According to r2SCAN meta-GGA, Ti₃MoCo₃Al [P-6m2] has an energy of formation of 0.06 eV/atom. According to DFT (PBEsol), Gd₄PtHg₂Ga [Pmmm] (uniaxial [010] strain of -0.75%) has a lowest optical phonon at the zone centre (negative if imaginary) of 13.84 cm⁻¹.